First-principles data

At the r²SCAN level, a S substitutional on O (next to 4 La) in La2Mo2O7 in No. 141 (1 of 28 replaced) shows a unit-cell parameter a of 7.557 Å, a unit-cell edge length c of 10.70 Å, an average distance from the impurity site to the 4 nearest atoms of 2.500 Å and a change in cell volume per atom of 2.811 %.
According to r²SCAN, Sb substituting for Si in Sn2GeSi in I212121 (12.5% Sb) has a unit-cell parameter a of 6.128 Å, a unit-cell parameter b of 6.137 Å, a unit-cell edge length c of 12.13 Å, an average distance from the impurity site to the 4 nearest atoms of 2.757 Å and a change in cell volume per atom of 2.769 %.